1. B4 In1 Sb5 (Cm), point defect V$_\text{Sb}^{0}$ (next to 2 B), 30-atom cell: rMS-RPBEl density of states within about 0.4 eV of the Fermi energy 0.136 states/eV per atom
2. PdNiGe (P31m), Ga substituting for Ge (next to 6 Ni and 3 Pd), 1 in 9: DFT-PBEsol density of states within about 0.4 eV of the Fermi energy 0.366 states/eV per atom
3. Hf1 N2 W1 (P$\bar{6}$), point defect Mo$_\text{W}$ (3-fold site), 16.7% Mo: DFT (LDA) density of states within about 0.4 eV of the Fermi energy 0.167 states/eV per atom
4. Yb5Sn3 (I4/mcm), neutral Sn vacancy (10-fold site), 32-atom cell: DFT-HSE06 (remark: doubtful) density of states within about 0.4 eV of the Fermi energy 0.441 states/eV per atom